Computed values

Q: What does LDA give for cubic Ta₇Co (Im3̄m)?
A: The electronic DOS in a window of about ±0.2 eV centered on the Fermi energy is 1.110 states/eV per atom.

Q: What does GGA-PBEsol give for cubic TiAl₇ (Fm3̄m) ((001) biaxial strain, ε∥ = +2%, ε⊥ = 0)?
A: The electronic DOS in a window of about ±0.2 eV centered on the Fermi energy is 0.667 states/eV per atom, the strain energy per atom is 8.181 meV/atom and the direction-averaged in-plane stress σip (positive for tension) is 3.948 GPa.

Task: estimate the HISS result for cubic YFe₂ (Fd3̄m).
Answer: electronic DOS in a window of about ±0.2 eV centered on the Fermi energy 0.865 states/eV per atom, spin polarization ratio near the Fermi energy -74.21 % and maximum atom-resolved spin moment 2.823 Bohr magnetons
Measurements on it find an ordered moment of 1.77 μB (cubic, for Fe, from net magnetization and neutron Y moment).

Q: What does r²SCAN give for rhombohedral Ti₂InN (R3m) (-1.5% equibiaxial strain in (112̄0))?
A: The electronic DOS in a window of about ±0.2 eV centered on the Fermi energy is 0.544 states/eV per atom, the average Fermi velocity is 2.948 10⁵ m/s, the strain energy per atom is 6.855 meV/atom and the direction-averaged in-plane stress σip (positive for tension) is -5.042 GPa.

Task: estimate the HSE12 result for hexagonal Nb₃Zr₃VBi₂ (P6̄2m).
Answer: electronic DOS in a window of about ±0.2 eV centered on the Fermi energy 0.576 states/eV per atom

Q: What does GGA-PBEsol give for rhombohedral LiGe₂ (R3̄m) (uniaxially strained by +1% along [0001])?
A: The electronic DOS in a window of about ±0.2 eV centered on the Fermi energy is 0.343 states/eV per atom, the average Fermi velocity is 7.511 10⁵ m/s, the strain energy per atom is 0.268 meV/atom and the applied uniaxial stress (σ > 0 for tension) is 0.447 GPa.

Task: estimate the SCAN result for cubic NbVBr₆ (Fm3̄m).
Answer: electronic DOS in a window of about ±0.2 eV centered on the Fermi energy 0.552 states/eV per atom, spin polarization ratio near the Fermi energy -99.83 % and maximum atom-resolved spin moment 2.581 Bohr magnetons

Task: estimate the BLYP result for TaVW2C3 (R3m).
Answer: electronic DOS in a window of about ±0.2 eV centered on the Fermi energy 0.467 states/eV per atom

Q: What does N12 give for tetragonal La₂Rh₄CuBi₃ (P4̄m2)?
A: The electronic DOS in a window of about ±0.2 eV centered on the Fermi energy is 0.638 states/eV per atom.

Q: What does OFR2 give for cubic Co₃Ga (Pm3̄m) (-1% equibiaxial strain in (001))?
A: The electronic DOS in a window of about ±0.2 eV centered on the Fermi energy is 0.959 states/eV per atom, the average Fermi velocity is 2.165 10⁵ m/s, the spin polarization ratio near the Fermi energy is -80.47 %, the maximum atom-resolved spin moment is 1.429 Bohr magnetons, the strain energy per atom is 0.925 meV/atom and the direction-averaged in-plane stress σip (positive for tension) is -1.204 GPa.

Task: estimate the BEEF-vdW result for monoclinic MnPtSi₂ (P2₁) (ISPIN = 1).
Answer: electronic DOS in a window of about ±0.2 eV centered on the Fermi energy 0.855 states/eV per atom

Q: What does LDA give for MnNiSn (P63/mmc)?
A: The electronic DOS in a window of about ±0.2 eV centered on the Fermi energy is 0.764 states/eV per atom, the spin polarization ratio near the Fermi energy is -31.16 %, the maximum atom-resolved spin moment is 2.762 Bohr magnetons, the E_MCA (positive: easy axis, negative: easy plane) is 0.072 meV/atom, the Ku is 0.842 MJ/m³ and the orbital magnetic moment μL of the most magnetic species is 0.015 Bohr magnetons.

Task: estimate the r²SCAN result for orthorhombic Ru₃CoAgAl₄ (Fmm2) (remark: doubtful: the average over energy may be far from the value at the Fermi level itself, and can even change the other way).
Answer: electronic DOS in a window of about ±0.2 eV centered on the Fermi energy 0.360 states/eV per atom

Task: estimate the LDA result for Ti2InAl (P4/mmm).
Answer: electronic DOS in a window of about ±0.2 eV centered on the Fermi energy 0.863 states/eV per atom and average Fermi velocity 3.029 10⁵ m/s

Task: estimate the GGA-PBEsol result for tetragonal TiNi₅Cu₂ (I4/mmm) (+0.8% equibiaxial strain in (001)) (remark: doubtful: the average over energy may be far from the value at the Fermi level itself, and can even change the other way).
Answer: electronic DOS in a window of about ±0.2 eV centered on the Fermi energy 0.685 states/eV per atom

Task: estimate the revTPSS result for rhombohedral WTiCSi (R3m).
Answer: electronic DOS in a window of about ±0.2 eV centered on the Fermi energy 0.733 states/eV per atom and average Fermi velocity 3.737 10⁵ m/s

Q: What does r²SCAN give for MgV3N (Pm-3m)?
A: The electronic DOS in a window of about ±0.2 eV centered on the Fermi energy is 0.773 states/eV per atom, the spin polarization ratio near the Fermi energy is 4.66 %, the isotropic shear modulus μ (Hill approximation) is 47.61 GPa, the Hill-averaged Young's modulus is 132.3 GPa, the elastic stiffness constant C11 is 221.9 GPa and the elastic stiffness constant C12 is 188.2 GPa.

Task: estimate the r²SCAN result for orthorhombic Hf₂TiN (Cmmm).
Answer: electronic DOS in a window of about ±0.2 eV centered on the Fermi energy 0.582 states/eV per atom and average Fermi velocity 3.326 10⁵ m/s

Q: What does r²SCAN+D3(BJ) give for HfTaS2Se2 (C2/m) (-2.25% biaxial strain in the (100) plane, other dimensions held)?
A: The electronic DOS in a window of about ±0.2 eV centered on the Fermi energy is 0.314 states/eV per atom, the strain energy per atom is 13.62 meV/atom and the direction-averaged in-plane stress σip (positive for tension) is -4.492 GPa.

Q: What does BEEF-vdW give for Cu5Zn4Tl (P4/mmm)?
A: The electronic DOS in a window of about ±0.2 eV centered on the Fermi energy is 0.243 states/eV per atom.

Task: estimate the LDA+SOC result for cubic Re₃Ir (Pm3̄m) (+2% equibiaxial strain in (001)).
Answer: electronic DOS in a window of about ±0.2 eV centered on the Fermi energy 0.756 states/eV per atom and average Fermi velocity 5.143 10⁵ m/s

Task: estimate the vdW-DF-C09 result for RuIrCu3Al5 (Cm).
Answer: electronic DOS in a window of about ±0.2 eV centered on the Fermi energy 0.318 states/eV per atom

Q: What does GGA-PBEsol give for orthorhombic CoFe₅ (Amm2) (uniaxially strained by +2.4% along [100]) (remark: doubtful)?
A: The electronic DOS in a window of about ±0.2 eV centered on the Fermi energy is 1.170 states/eV per atom, the spin polarization ratio near the Fermi energy is 5.97 %, the maximum atom-resolved spin moment is 1.076 Bohr magnetons, the strain energy per atom is 8.196 meV/atom and the applied uniaxial stress (σ > 0 for tension) is 10.76 GPa.

Task: estimate the LDA result for hexagonal U₃Ru₂NiAl₃ (P6̄2m).
Answer: electronic DOS in a window of about ±0.2 eV centered on the Fermi energy 1.921 states/eV per atom, spin polarization ratio near the Fermi energy 53.45 % and maximum atom-resolved spin moment 1.245 Bohr magnetons